1. interstitial O in a stack of a-Al2O3 between Mo(110) electrodes, O-enriched by 6.2 per nm², 1.1 Å from the electrode's outer plane at interface 2, 8.9×10¹³ per cm²: DFT (PBEsol) (remark: one site in one model) number of Bader electrons that the electrode gains from the defect -0.99, Bader charge of the O atom -1.29 e
2. interstitial O in a stack of amorphous HfO2 and amorphous SiO2 between TiN(001) electrodes with 1.7 more O per nm², 2.0 Å from the electrode's outer plane at interface 1 (with the amorphous HfO2), 8.6×10¹³ per cm²: DFT (r2SCAN) (remark: one site in one model; the defect moves or rebonds away from this site) number of Bader electrons that the electrode gains from the defect -0.98, length of the O atom's shortest bond, to Ti 2.02 Å, Bader charge of the O atom -1.34 e
3. interstitial O in a stack of a-HfO2 between W(110) electrodes, O-enriched by 6.2 per nm², 1.3 Å from the electrode's outer plane at interface 1, 8.8×10¹³ per cm²: hybrid DFT (HSE06) (remark: one site in one model) number of Bader electrons that the electrode gains from the defect -1.02, Bader charge of the O atom -1.17 e
4. interstitial oxygen in a monoclinic HfO2(010) stack between Pt(111) electrodes, 1.9 Å from the electrode's outer plane at interface 2, 9.4×10¹³ per cm²: hybrid DFT (HSE06) (remark: one site in one model; run without spin) number of Bader electrons that the electrode gains from the defect -0.90, Bader charge of the O atom -1.15 e
5. O vacancy in a TaN(001)/amorphous Al2O3/TaN(001) stack, 2.1 Å from the electrode's outer plane at interface 2, at a site bonded to 3 Al + 1 Ta, 8.0×10¹³ per cm²: DFT (r2SCAN) (remark: one site in one model; the defect moves or rebonds away from this site) number of Bader electrons that the electrode gains from the defect 1.30, shortest distance across the vacancy, Al-Ta 2.79 Å
6. N_O substitutional defect in the TiN(111)/m-HfO2(001)/TiN(111) heterostructure, 1.1 Å from the electrode's outer plane at interface 1, at a site bonded to 2 Hf + 1 Ti, 6.3×10¹³ per cm²: DFT (r2SCAN) (remark: one site in one model; the defect moves or rebonds away from this site) number of Bader electrons that the electrode gains from the defect -0.91, length of the N atom's shortest bond, to Ti 1.93 Å, Bader charge of the N atom -1.77 e
7. O vacancy (V_O) in an MIM stack of amorphous Al2O3 with Ru(0001) electrodes, 2.2 Å from the electrode's outer plane at interface 2, at a site bonded to 2 Al + 1 Ru, 10.5×10¹³ per cm²: DFT (r2SCAN) (remark: one site in one model) number of Bader electrons that the electrode gains from the defect 1.34, shortest distance across the vacancy, Al-Ru 2.55 Å
8. O vacancy in a Ti3AlC(001)/amorphous HfO2/Ti3AlC(001) stack, 1.8 Å from the electrode's outer plane at interface 1, at a site bonded to 1 Al + 2 Hf, 7.2×10¹³ per cm²: hybrid DFT (HSE06) (remark: one site in one model; run without spin) number of Bader electrons that the electrode gains from the defect 1.03
9. C on O's site in a stack of amorphous Al2O3 between TiN(001) electrodes, 2.1 Å from the electrode's outer plane at interface 1, at a site bonded to 3 Al + 1 Ti, 8.6×10¹³ per cm²: DFT (r2SCAN) (remark: one site in one model) number of Bader electrons that the electrode gains from the defect -0.82, length of the C atom's shortest bond, to Al 1.86 Å, Bader charge of the C atom -2.49 e
10. interstitial O in a stack with an a-ZrO2 dielectric and Pt(111) top and bottom electrodes, 0.9 Å from the electrode's outer plane at interface 2, 9.9×10¹³ per cm²: DFT (r2SCAN) (remark: one site in one model) number of Bader electrons that the electrode gains from the defect -0.89, length of the O atom's shortest bond, to Pt 2.06 Å, Bader charge of the O atom -0.96 e
11. interstitial F in a TiN(001)/a-SiO2/TiN(001) stack with an excess of 1.7 O per nm², 2.0 Å from the electrode's outer plane at interface 1, 8.6×10¹³ per cm²: DFT (r2SCAN) (remark: one site in one model) number of Bader electrons that the electrode gains from the defect -0.72, length of the F atom's shortest bond, to Si 1.74 Å, Bader charge of the F atom -0.84 e
12. interstitial O in a stack of monoclinic HfO2(001) between TaC(001) electrodes, 2.1 Å from the electrode's outer plane at interface 2, 7.5×10¹³ per cm²: hybrid DFT (HSE06) (remark: one site in one model) number of Bader electrons that the electrode gains from the defect -0.71, Bader charge of the O atom -1.34 e
13. La_Si in the Mo(110)/a-SiO2/Mo(110) stack with 1.8 excess O per nm², 3.9 Å from the electrode's outer plane at interface 1, in the amorphous SiO2, at a site bonded to 4 O, 8.9×10¹³ per cm²: LAK (remark: one site in one model; the defect moves or rebonds away from this site) number of Bader electrons that the electrode gains from the defect -0.44, Bader charge of the La atom 2.21 e
14. Mo on Hf's site in a stack of monoclinic HfO2(010) between Mo(110) electrodes, 2.2 Å from the electrode's outer plane at interface 1, at a site bonded to 1 Mo + 5 O, 9.4×10¹³ per cm²: LAK (remark: one site in one model) number of Bader electrons that the electrode gains from the defect -1.09, Bader charge of the Mo atom 0.80 e
15. O vacancy in a stack of orthorhombic Hf0.5Zr0.5O2 between W(001) electrodes, 2.0 Å from the electrode's outer plane at interface 1, at a site bonded to 2 Hf + 1 W, 7.5×10¹³ per cm²: DFT (PBEsol) (remark: one site in one model) number of Bader electrons that the electrode gains from the defect 0.72
16. O vacancy in a stack of amorphous SiO2 sandwiched between W(110) electrodes, with an excess of 1.8 O per nm², 1.7 Å from the electrode's outer plane at interface 2, at a site bonded to 1 Si + 2 W, 8.8×10¹³ per cm²: DFT (r2SCAN) (remark: one site in one model) number of Bader electrons that the electrode gains from the defect 0.50, shortest distance across the vacancy, Si-W 2.61 Å
17. N on O's site in a stack of amorphous HfO2 between Ru(0001) electrodes, 1.4 Å from the electrode's outer plane at interface 1, at a site bonded to 3 Hf + 1 Ru, 10.5×10¹³ per cm²: DFT (r2SCAN) (remark: one site in one model; the defect moves or rebonds away from this site) number of Bader electrons that the electrode gains from the defect -0.15, length of the N atom's shortest bond, to Ru 1.99 Å, Bader charge of the N atom -1.34 e
18. N on O's site in a stack of amorphous HfO2 between TaN(001) electrodes, 2.1 Å from the electrode's outer plane at interface 1, at a site bonded to 3 Hf + 1 Ta, 8.0×10¹³ per cm²: DFT (r2SCAN) (remark: one site in one model) number of Bader electrons that the electrode gains from the defect -0.36, length of the N atom's shortest bond, to Ta 2.07 Å, Bader charge of the N atom -1.74 e
19. N on O's site in a stack of amorphous Al2O3 between W(110) electrodes, 1.4 Å from the electrode's outer plane at interface 1, at a site bonded to 1 Al + 3 W, 8.8×10¹³ per cm²: DFT (PBEsol) (remark: one site in one model) number of Bader electrons that the electrode gains from the defect -0.25, Bader charge of the N atom -1.67 e
20. extra H atom at an interstitial site in a stack of monoclinic ZrO2(010) between TiN(001) electrodes, 9.2 Å from the electrode's outer plane at interface 2, in the monoclinic ZrO2, 9.2×10¹³ per cm²: LAK (remark: one site in one model; the defect moves or rebonds away from this site) number of Bader electrons that the electrode gains from the defect -0.41, Bader charge of the H atom -0.65 e
21. N on O's site in a stack of amorphous Ta2O5 between TiN(001) electrodes, 2.1 Å from the electrode's outer plane at interface 1, at a site bonded to 2 Ta + 1 Ti, 8.6×10¹³ per cm²: DFT (r2SCAN) (remark: one site in one model) number of Bader electrons that the electrode gains from the defect -0.30, length of the N atom's shortest bond, to Ta 1.92 Å, Bader charge of the N atom -1.52 e
22. F on O's site in a stack of orthorhombic Hf0.5Zr0.5O2 between TiN(111) electrodes with 5.6 more O per nm², 3.8 Å from the electrode's outer plane at interface 1, in the orthorhombic Hf0.5Zr0.5O2, at a site bonded to 2 Hf + 1 Zr, 6.3×10¹³ per cm²: DFT (r2SCAN) (remark: one site in one model) number of Bader electrons that the electrode gains from the defect 0.31, Bader charge of the F atom -0.81 e, length of the F atom's shortest bond, to Hf 2.08 Å
23. O interstitial in a TaN(001)/amorphous SiO2/TaN(001) stack with 4.0 additional O per nm², 2.1 Å from the electrode's outer plane at interface 2, 8.0×10¹³ per cm²: hybrid DFT (HSE06) (remark: one site in one model) number of Bader electrons that the electrode gains from the defect -0.82, Bader charge of the O atom -0.96 e